Computed values

Within r2SCAN+rVV10, Ba2 Fe1 S4 in Pnma, #62 is found to have a magnetic moment of 0.00 μB per atom.
C6 Ge2 Zr7 in P6_3/mmc, #194 was studied in r2SCAN meta-GGA, where its volume equals 14.6 Å³ per atom.
In5 Li1 S4 Se4 in F-43m, #216 was studied in r2SCAN+rVV10, where its formation energy equals -0.81 eV per atom.
Within r2SCAN meta-GGA, Gd8 O32 Rh1 Ta7 in P1, #1 is found to have a density of 8.50 g/cm³, an energy above competing phases of 74 meV/atom and a cohesive energy of 7.10 eV/atom.
Within r2SCAN meta-GGA, Be4 Ge1 N8 Si3 in P1, #1 is found to have an electrons' distance to the next band at their edge of 0.36 eV, a holes' least distance to the next band, among the states near their edge of 0.01 eV, a hole mass in the lightest direction of 1.13 mₑ, a hole mass in the heaviest direction of 2.56 mₑ, a distance from the holes' edge to the other spin's of 0.00 eV and a holes' distance to the next band at their edge of 0.05 eV.
Within RPBE, the (112) surface plane of In1 Ni2 Sc2 in Immm, #71 (remark: on (112), next to Ni and Sc) is found to have a barrier to splitting adsorbed N2 in RPBE of 0.68 eV, a barrier to splitting gaseous N2 in RPBE of 0.39 eV, an energy of N2's fragments side by side in RPBE of -1.71 eV and a transition-state energy for splitting N2 in RPBE of 0.39 eV.
Bi5 Lu3 O12 in I-43m, #217 was studied in r2SCAN meta-GGA, where its bulk modulus equals 75 GPa.
Cl1 La1 O5 Sc1 Sr1 Y1 in Pcca, #54 was studied in r2SCAN+rVV10, where its magnetic moment equals 0.00 μB per atom.
C1 Hg1 Ta2 in P-3m1, #164 was studied in r2SCAN meta-GGA, where its volume equals 15.5 Å³ per atom.
The (100) surface plane of F3 H3 Hg1 O1 in P2_1/m, #11 was studied in r2SCAN+rVV10, where its semilocal ionisation energy equals 8.78 eV and its semilocal electron affinity equals 5.56 eV.
Ag2 Cl2 F1 K1 Si2 Sr4 in R-3m, #166 was studied in r2SCAN+rVV10, where its formation energy equals -1.46 eV per atom.
Within rev-vdW-DF2, In1 Ru2 Y3 in Cmcm, #63 is found to have a volume of 21.4 Å³ per atom.
Within HSE06 hybrid DFT, Mg16AuZr7O32 in P-1 is found to have a theoretical band gap with spin-orbit coupling of 2.12 eV.
Within r2SCAN+rVV10, Mg3 S8 in R-3, #148 is found to have a bulk modulus of 45 GPa.
Within HSE06 hybrid DFT, Ba2 Hf1 Li2 O8 Sc2 Sr2 Te2 in I4/mmm, #139 is found to have a theoretical band gap of 3.26 eV.
Within r2SCAN meta-GGA, Te5 Y4 in I4/m, #87 is found to have a volume of 32.0 Å³ per atom.